Simulation summary

Compound  System  Functional  Remark  Result
a-InGaZnO4 (low density, 5.24 g/cc)  In atom (bonded to 5 O and 1 H; to 6 O without the defect; 1.99 Å from the defect) at an O vacancy holding one H (charge -1; as H on metal; the missing O was bonded to 2 In and 2 Zn; nearest metals Zn at 2.1 Å, In at 2.2 Å, In at 2.3 Å, Zn at 2.3 Å and Ga at 3.4 Å)  r2SCAN  such values missed their lab check, which had only other elements; a learned potential made the glass; it may ionize in a larger cell; metals trap two of the electrons, and in HSE06 such forms are almost never as stable as charge +1  quadrupole coupling C_Q of ¹¹⁵In -170 MHz; field-gradient asymmetry η 0.43
MoO2(CH3)F adsorbed on Mo(110)  -  rev-vdW-DF2  -  Mo-H bond length within the adsorbate 2.08 Å; Mo-F bond length within the adsorbate 1.90 Å; longest Mo-O bond length within the adsorbate 2.14 Å
alpha-quartz silica  arsenic atom occupying a silicon lattice site complexed with the oxygen self-interstitial, charge -1, atom: O with 1 Si at 1.70 Å and 1 As at 1.79 Å, part of the defect  r²SCAN ΔSCF  such values missed their lab check  core-level O 1s binding-energy shift (relative to the perfect crystal) -2.47 eV; initial-state part of the O 1s shift (relative to the perfect crystal) -1.73 eV; final-state (screening) part of the O 1s shift (relative to the perfect crystal) -0.74 eV
bare (111)-oriented copper surface  Al atom (in Al2Cl5; bonded to 3 Cl, and to 3 Cu of the surface; one of 2 alike) of reacted Al2Cl6 (split into Al2Cl5 (on Cu) and Cl (on Cu)), coverage 1.14 per nm²  r²SCAN on r²SCAN+rVV10 geometries  other products may be lower  Bader charge of Al (ground state) 2.11 e; Bader charge of Al (with the core hole, counting its charge) 1.54 e; adsorbate's gain of Bader electrons with the core hole (which overstates the charge transfer) 1.36; range of the initial-state Al 2p3/2 shifts over the like atoms (highest less lowest) 0.10 eV